* KZn4P3 (R-3m, no. 166), native K interstitial, in the growth that favours it most: r2SCAN with HSE06 band edges (remark: further charges may be stable) formation energy with Fermi level at valence band top (charge +1) 2.55 eV, formation energy with Fermi level at valence band top (charge 0) 3.60 eV
* BaTe2O6 (Cmcm), (010) surface, ending in Ba over O and 4 O, from the bulk band edges: r2SCAN electron affinity 0.80 eV